Simulation summary

formula & system & functional & remark & result \\
\hline
AlN(0001) with every outermost Al singly capped (NH$_2$:NH$_3$ = 3:1), following NH$_2$ → F ligand exchange at 1.0 nm⁻² & 1.00 nm² surface cell & r²SCAN+rVV10 & from a provisional projection; the polar slab has an unscreened field & average F–Al ICOHP of added F bonded to 1 Al -6.92 eV; average covalent bond order ICOBI between F and Al for newly added F bonded to 1 Al 0.52 \\
originally bare (0001) face of alpha-Al$_2$O$_3$ after uptake of 0.7 HF molecules per square nanometer & 1.37 nm² surface cell & r²SCAN+rVV10 & from a provisional projection & average F–Al ICOHP of added F bonded to 1 Al -7.65 eV; average covalent bond order ICOBI between F and Al for newly added F bonded to 1 Al 0.64 \\
initially bare Al(110), after adsorbing 17.8 F per nm² & 0.90 nm² cell & r²SCAN+rVV10 & a rebuilt layer, which a real surface needn't reach; from a provisional projection & average F–Al ICOHP of added F bonded to 2 Al -4.95 eV; average covalent bond order ICOBI between F and Al for newly added F bonded to 2 Al 0.37 \\